{"compound": "CsMnO2", "space_group": "I41/amd, tetragonal", "method": "r2SCAN+U", "energy of formation [eV per atom]": -1.77}
{"compound": "Li2Tc4O9", "space_group": "P-3c1, trigonal", "method": "r2SCAN meta-GGA", "bulk modulus [GPa]": 122}
{"compound": "Ag3B2", "space_group": "P-3, trigonal", "method": "r2SCAN meta-GGA", "energy of formation [eV per atom]": 0.23}
{"compound": "K5Ag8ScF32(1 1 0)", "space_group": "P422, tetragonal", "method": "r2SCAN meta-GGA", "remark": "may be polar", "surface energy [J/m²]": 0.33}